tetragonal AuSc2O2 (I4/mmm) / r2SCAN+rVV10 / volume 14.6 A^3/atom
tetragonal Ni2YGe2 (I4/mmm) / HSE / calculated energy band gap 0.00 eV
tetragonal Al2GeS (I-42d), -1.5% biaxial (110) strain at constant perpendicular cell length / HSE / calculated energy band gap 1.69 eV
tetragonal ScRbF2BrCl (I4/mmm) / r2SCAN+D3(BJ) / reciprocal of the direction-averaged inverse hole effective mass 1.556 m_e / ω_max(Γ) of the simulation cell 575.9 cm⁻¹ / enthalpy of mixing ΔH_mix from the P4/mmm end members RbScF2Cl2 and RbScF2Br2 5.385 meV per atom
tetragonal Mg4SrGe3 (P4/mmm) / LDA / volume 21.6 A^3/atom
monoclinic B2PSb (C2/m) / r²SCAN / formation enthalpy 0.93 eV/atom
cubic AgSc2Mg (Fm-3m) / GGA-PBEsol / resistivity ρ at 300 K 36.9 μΩ·cm
rhombohedral Sn3C (R-3m) / HSE / volume 22.6 A^3/atom
3R-tungsten disulphide (R3m), +2.4% uniaxial deformation along [1-100] / GFN1-xTB (tight binding) (remark: doubtful: it relaxed to a cell whose proportions differ from the given one's by over 8%) / E_strained − E_unstrained 5.653 meV per atom / uniaxial normal stress (compression negative) 4.347 GPa
trigonal GdLi3As2 (P-3m1) / r²SCAN (remark: doubtful: the gap is so narrow that the bands may be crossed or inverted) / calculated energy band gap 0.13 eV
rhombohedral PbVO2 (R-3m), +1% uniaxial deformation along [11-20] / LDA / density of states within about 0.2 eV of the Fermi energy 0.949 states/eV per atom / mean Fermi speed 2.223 10⁵ m/s / spin polarization near E_F 89.79 % / maximum site-projected spin moment 1.668 μ_B
orthorhombic Pd2Lu2Si (Immm) / r2SCAN+SOC / volume 19.0 A^3/atom
rhombohedral Cd6HgSeTe6 (R3m) / r2SCAN0 / calculated energy band gap 1.49 eV
tetragonal Ti2PbSnO6 (P4mm) / DD-RSH-CAM+SOC / calculated smallest direct gap 3.620 eV
Sr2BiCl (R-3m) / HSE12 / calculated smallest direct gap 1.339 eV / reciprocal of the direction-averaged inverse hole effective mass 0.416 m_e
CaSc2AlO (P4/mmm) / SevenNet-0 (machine-learned potential) (remark: without LO-TO splitting) / highest optical phonon frequency at Γ 305 cm⁻¹
trigonal NiAsTe (P3m1) / rVV10 / formation enthalpy -0.10 eV/atom
NaLi2BrI2 (I4/mmm), at 1 GPa / PET-OMat-S (machine-learned potential) / volume 26.2 A^3/atom
tetragonal PbMgP2 (I-42d) / GAM (remark: without LO-TO splitting) / highest optical phonon frequency at Γ 332 cm⁻¹
orthorhombic yttrium orthoaluminate, external pressure of 9 GPa / BEEF-vdW / calculated energy band gap 5.78 eV
Na2LiInBr2Cl4 (P1), +1.6% uniaxial strain along [100] / r2SCAN+D3(BJ)-ATM / mean electronic dielectric constant ε_∞ 2.719 / mean long-wavelength refractive index 1.649
WRu2Cu (Cmcm) / GGA-PBEsol / bulk modulus B_0 298 GPa
KCd2GaSe4 (I-4) / PET-OMat-S (machine-learned potential) / c44 6.39 GPa / Poisson's ratio (Hill) 0.400
orthorhombic CuIr4Ta3 (Pmmm) / HISS / bulk modulus B_0 302 GPa
Au2Al2SSe3 (C2) / N12-SX / calculated smallest direct gap 2.962 eV
trigonal In3NPSb (P3m1) / MS1 / density of states within about 0.2 eV of the Fermi energy 0.175 states/eV per atom
tetragonal CuCaTeF (P4/nmm), biaxial ε_∥ = -1.5%, (001) plane / r2SCANh / calculated smallest direct gap 2.867 eV / E_strained − E_unstrained 2.775 meV per atom / half-trace of the in-plane stress tensor (compression negative) -1.611 GPa
WIr2In (P4/mmm) / r²SCAN / formation enthalpy -0.24 eV/atom
monoclinic In2Sc2YN5 (Cm), biaxial ε_∥ = +4.5%, (001) plane / r²SCAN (remark: without LO-TO splitting) / highest optical phonon frequency at Γ 626 cm⁻¹
orthorhombic CuRb3I2 (Immm), biaxial ε_∥ = +0.5%, (001) plane / r²SCAN / lowest Γ-point phonon frequency excluding acoustic modes (imaginary reported as negative) 35.98 cm⁻¹
tetragonal yttrium orthovanadate (P4/nbm) / WC / calculated energy band gap 2.28 eV; vs measured: YVO4 (I41/amd): band gap = 3.8 eV
Mg3Zn2O5 (R-3m), -0.8% biaxial strain in the (0001) plane / GGA-PBEsol (remark: without LO-TO splitting) / highest optical phonon frequency at Γ 656 cm⁻¹